Mo2SeTe3 (space group P3m1), neutral Se(Te) (site 1 of 3), pure-element reservoirs, 24-atom supercell / MACE-MPA-0 (machine-learned potential) (remark: doubtful: it includes the strain energy of another functional's geometry) / formation energy E_f: -0.5 eV
In4AlGa3As4Sb4 (space group R3m) / DFT-PBE / formation energy referenced to the R3m phases of InGaAsSb and InAlAsSb: 0.589 meV per atom